## Si, As_Si, charge +1
r²SCAN results
arsenic–silicon distance for the 4 closest silicon neighbors: 2.42 Å
stretching force constant between arsenic and each of its 4 nearest silicon atoms: 6.1 eV/Å²